Compound	Symmetry	Method	Result
Tl2Ag2NpS4	C2/m	r²SCAN	hole effective mass along the b axis 0.59 mₑ; m_h at 3° to [100] 1.6 mₑ; hole effective mass at 3 degrees from the direction perpendicular to the ab plane 7.9 mₑ
RbAg2NbCl8	P-1	r²SCAN+rVV10	hole eff. mass (22° from [1−1−1]) 0.84 mₑ; hole eff. mass (2° from [11−1]) 3.6 mₑ; hole eff. mass (22° from [1−11]) 9.3 mₑ
monoclinic Ca3 O12 V5	C2/c, monoclinic	r²SCAN+U	valence-band hole effective mass at an angle of 16° to the reciprocal axis a* 6.6 mₑ; hole effective mass along the b axis 9.8 mₑ; valence-band hole effective mass at an angle of 16° to c 14 mₑ
orthorhombic Ca2SiS4 (calcium thiosilicate)	Ama2, orthorhombic	r²SCAN	a-axis hole effective mass 0.92 mₑ; hole effective mass along the b axis 1.2 mₑ; hole effective mass along the c axis 2.4 mₑ
tetragonal Br2 Rb1 Tl1	P4/mmm, tetragonal	r²SCAN+rVV10	basal-plane hole effective mass 0.47 mₑ; hole effective mass along the c axis 0.53 mₑ
InIrS	Pmn21	r²SCAN	hole effective mass along the c axis 0.59 mₑ; hole effective mass along the b axis 0.68 mₑ; a-axis hole effective mass 5.6 mₑ
monoclinic Cl8 H2 Na1 Os1	C2/m, monoclinic	r²SCAN+rVV10	a-axis hole effective mass 1.2 mₑ; hole effective mass along the b axis 1.3 mₑ
monoclinic Al5 Na17 O16	Cm, monoclinic	r²SCAN	m_h* normal to the bc plane 4.7 mₑ; hole effective mass along the c axis 19 mₑ
triclinic Cl2 Nb1 Se2	P-1, triclinic	r²SCAN+rVV10	valence-band hole effective mass at an angle of 5° to c 1.1 mₑ; hole effective mass at 25° from the normal to the ac plane 5.1 mₑ; valence-band hole effective mass at an angle of 2° to the reciprocal axis a* 10 mₑ
SrGa4O7	Pmn21	r²SCAN	hole effective mass along the c axis 2.1 mₑ; a-axis hole effective mass 21 mₑ
GaSeF	Pnnm	r²SCAN+rVV10	hole effective mass along the b axis 0.50 mₑ; a-axis hole effective mass 3.3 mₑ; hole effective mass along the c axis 6.3 mₑ
BaPTe3	P21/c	r²SCAN+rVV10	hole effective mass along the c axis 0.94 mₑ; hole effective mass along the b axis 1.5 mₑ; m_h* normal to the bc plane 2.1 mₑ
triclinic C7H8N2O8	P-1, triclinic	r²SCAN+rVV10	hole effective mass m_h* at 11° from [010] 5.2 mₑ; hole eff. mass (16° from [10−1]) 12 mₑ; hole eff. mass (34° from [111]) 48 mₑ
Rb2AgVSe4	Fddd	r²SCAN+rVV10	a-axis hole effective mass 0.68 mₑ; hole effective mass along the b axis 1.5 mₑ; hole effective mass along the c axis 3.5 mₑ
orthorhombic Ga1 O7 Sb1 Sm2	Imma, orthorhombic	r²SCAN	a-axis hole effective mass 1.9 mₑ; hole effective mass along the b axis 3.2 mₑ; hole effective mass along the c axis 6.5 mₑ
rhombohedral Np1 S8 Tl3 Tm3	R-3m, rhombohedral	r²SCAN+rVV10	basal-plane hole effective mass 0.75 mₑ; hole effective mass along the c axis 0.22 mₑ